Cu2SiS3 (Cmc21, #36), Si-site Bi (Bi(Si)), 1 in every 6 substituted
functional: DFT-LDA
remark: doubtful: it includes the strain energy of another functional's geometry
ΔE_sub: 2.31 eV

CoRb2I4 (P21/m, #11)
functional: DFT (PBEsol)
largest local spin magnetic moment μ_spin: 2.254 Bohr magnetons

HfMg14Ca (P4/mmm, #123), neutral vacancy on the Mg sublattice (V(Mg)) (site 5 of 5), cell size N_atoms = 32
functional: mTASK
D(E) averaged from about 0.4 eV below to about 0.4 eV above EF: 0.450 states/eV per atom

mitrofanovite Pt3Te4, Pt-site Rh (Rh(Pt)) (next to 3 Pt and 3 Te), dopant: Rh, 8.33%
functional: WC
D(E) averaged from about 0.4 eV below to about 0.4 eV above EF: 0.368 states/eV per atom

AlIr5Mg2B2 (P4/mbm, #127), neutral vacancy on the Ir sublattice (V(Ir)) (14-fold site), cell size N_atoms = 40
functional: DFT (r2SCAN)
D(E) averaged from about 0.4 eV below to about 0.4 eV above EF: 0.252 states/eV per atom

Al5InN4P2 (Cm, #8), neutral vacancy on the Al sublattice (V(Al)) (site 5 of 5), cell size N_atoms = 36
functional: TASK
D(E) averaged from about 0.4 eV below to about 0.4 eV above EF: 0.110 states/eV per atom

OsCs2Cl6 (Fm-3m, #225)
functional: DFT (PBEsol)
compression modulus: 12 GPa

CaAuAs (P63mc), (11-20) surface, 6.6 Å film
functional: HISS
EA: 2.88 eV